First-principles data

r2SCAN run on NaCl-type NdN, NSP calculation finished: formation energy = -1.59 eV per atom; vs measured: NdN (rock salt, Fm-3m): formation enthalpy = -327 kJ/mol
r2SCAN+U run on alpha-MoO3 (Pnma, No. 62) finished: formation energy = -1.84 eV per atom; vs measured: formation enthalpy = -180.3 kcal/mol, or -1.955 eV/atom (orthorhombic MoO3 type, 298 K)
r2SCAN run on Sc4TeSe4 (I4/m, No. 87) finished: formation energy = -1.82 eV per atom
r2SCAN run on V6IrSn (Pm-3, No. 200) finished: formation energy = -0.29 eV per atom
r2SCAN+U run on Fe2RhBO6 (Pnma, No. 62) finished: formation energy = -1.73 eV per atom
r2SCAN run on Fe5AlSi4 (P4/mmm, No. 123) finished: formation energy = -0.28 eV per atom
r2SCAN run on Ir, NSP calculation finished: formation energy = 0.00 eV per atom
r2SCAN run on Sr3CaO4 (Pm-3m) finished: formation energy = -3.00 eV per atom
r2SCAN run on MgC2 (P4_2/mnm, No. 136) finished: formation energy = 0.31 eV per atom; vs measured: formation enthalpy = 87.864 kJ/mol (298 K)
r2SCAN run on CdZnHf4N3 (P3m1) finished: formation energy = -1.28 eV per atom
r2SCAN+rVV10 run on PaOI3 (Pnma) finished: formation energy = -1.89 eV per atom
HSEsol run on La2BeGeO6 (Fm-3m, No. 225) finished: formation energy = -2.92 eV per atom
r2SCAN run on Zr3N4 (I4/mmm) finished: formation energy = -1.57 eV per atom
r2SCAN+rVV10 run on InSb2Se3S3 (P-3m1, No. 164) finished: formation energy = -0.28 eV per atom
r2SCAN+rVV10 run on Be8Se9 (Cm, No. 8) finished: formation energy = -0.84 eV per atom
r2SCAN run on PdAg4Au7 (P-3m1) finished: formation energy = -0.05 eV per atom
r2SCAN run on Ba6Ag5 (Immm, No. 71) finished: formation energy = -0.20 eV per atom
r2SCAN run on SrRhSn4 (Cmcm, No. 63) finished: formation energy = -0.47 eV per atom
HSE06 run on Cu2Al2Si3P4Se4 (P-4, No. 81) finished: formation energy = -0.51 eV per atom
r2SCANh run on Lu14YAgBi16O48 (P1, No. 1) finished: formation energy = -2.39 eV per atom
r2SCAN run on Pt2Hf7N6 (P6_3/mmc, No. 194) finished: formation energy = -1.65 eV per atom
r2SCAN+rVV10 run on BiZn8InSn2O8 (Cm), no spin finished: formation energy = -1.23 eV per atom
r2SCAN+rVV10 run on Zn(NH2)F (P212121) finished: formation energy = -1.08 eV per atom
HSEsol run on AcB3C3 (Pm-3n, No. 223) finished: formation energy = -0.09 eV per atom
r2SCAN+rVV10 run on GdBi30CrSe40S8 (P1) finished: formation energy = -0.41 eV per atom
PBEsol run on Rh5Ge4 (R3, No. 146) finished: formation energy = -0.42 eV per atom
r2SCAN run on KMo4C14S8 (P3, No. 143) finished: formation energy = -0.47 eV per atom
r2SCAN+rVV10 run on Mg2PdGeO6 (R3, No. 146) finished: formation energy = -1.98 eV per atom
r2SCAN run on NaMg15Hf15CrB64 (P6/mmm, No. 191) finished: formation energy = -0.56 eV per atom
r2SCAN run on ErCoSi (Pnma, No. 62) finished: formation energy = -0.72 eV per atom
r2SCAN run on Nb2MoIn (P4/nmm, No. 129) finished: formation energy = -0.02 eV per atom
r2SCAN run on Ga3GeS4 (P3m1, No. 156) finished: formation energy = -0.51 eV per atom